## freestanding (111)-oriented monoclinic ZrO₂ (P21/c) thin film with a thickness of 5 cation layers, 4 H₂O adsorbed on each surface per 49 Å² cell
r²SCAN+rVV10 results
remark: not checked against measurements
(d_1,2 − d_bulk)/d_bulk for cation planes numbered from the surface (mean over both sides of the slab): 0.2 %
(d_2,3 − d_bulk)/d_bulk for cation planes numbered from the surface (mean over both sides of the slab): 0.2 %

## freestanding (110)-oriented monoclinic Hf₀.₅Zr₀.₅O₂ (P21/c) thin film with a thickness of 8 cation layers, Hf and Zr on alternating planes, each surface covered with 3 H₂O per 38 Å² cell
r²SCAN+rVV10 results
remark: not checked against measurements; sensitive to the arrangement of H
percent change in the distance between cation planes 1 and 2 with respect to the bulk (counting from the side with the higher vacuum level): 3.6 %
percent change in the distance between cation planes 2 and 3 with respect to the bulk (counting from the side with the higher vacuum level): -2.0 %
percent change in the distance between cation planes 3 and 4 with respect to the bulk (counting from the side with the higher vacuum level): 2.0 %
percent change in the distance between cation planes 4 and 5 with respect to the bulk (counting from the side with the higher vacuum level): -1.0 %
percent change in the distance between cation planes 5 and 6 with respect to the bulk (counting from the side with the higher vacuum level): 2.1 %
percent change in the distance between cation planes 6 and 7 with respect to the bulk (counting from the side with the higher vacuum level): -2.0 %

## slab model of the orthorhombic Pca21 HfO₂ (001) surface (free-standing, 6 cation layers), polar along c, added OH⁻/H⁺ ion pairs at 1 per 26 Å² cell, anion on the positive face and cation on the negative
r²SCAN+rVV10 results
remark: not checked against measurements
cation layer 1–2 spacing change vs. bulk (layer 1 at the positive polar face): -4.0 %
cation layer 2–3 spacing change vs. bulk (layer 1 at the positive polar face): -0.6 %
cation layer 3–4 spacing change vs. bulk (layer 1 at the positive polar face): -0.5 %
cation layer 4–5 spacing change vs. bulk (layer 1 at the positive polar face): 0.4 %
cation layer 5–6 spacing change vs. bulk (layer 1 at the positive polar face): -1.3 %